{"compound": "Heusler Ru2TiSn", "space_group": "Fm-3m", "method": "BEEF-vdW, with its ensemble's spread", "formation energy from the elements [eV/atom]": -0.57}
{"compound": "SbSeI", "space_group": "#62", "method": "BEEF-vdW", "formation energy from the elements [eV/atom]": -0.33, "experimental value": "formation enthalpy -22.3 kcal/mol (vapour pressure measurement)"}